{"formula": "AgHf₂O₃(BO₃)", "sg": "#14", "xc": "DFT (r2SCAN)", "net magnetic moment [μB/atom]": 0.00}
{"formula": "MgPtMoO₆", "sg": "#2", "xc": "DFT (r2SCAN)", "calculated band gap [eV]": 0.16}
{"formula": "ZnV₇O₁₂", "sg": "#1", "xc": "r2SCAN+U", "density [g/cm³]": 5.18, "energy above competing phases [meV/atom]": 78}
{"formula": "Ba₂La₂NiAs₄", "sg": "#187", "xc": "DFT (r2SCAN)", "density [g/cm³]": 5.64, "energy above competing phases [meV/atom]": 201, "cohesive energy [eV/atom]": 4.33, "states at Fermi level [per eV per atom]": 0.65}
{"formula": "Sr3PtTe4", "sg": "P-1", "xc": "DFT (r2SCAN)", "volume [Å³/atom]": 34.3}
{"formula": "YPaO4", "sg": "P4/mmm", "xc": "DFT (r2SCAN)", "formation energy [eV/atom]": -4.02}
{"formula": "HfTi₄Mn₂", "sg": "#166", "case": "(11-26) surface", "xc": "DFT (r2SCAN)", "surface energy [J/m2]": 1.95}
{"formula": "MgVCr₂C₂", "sg": "#194", "xc": "DFT (r2SCAN)", "bulk modulus [GPa]": 135}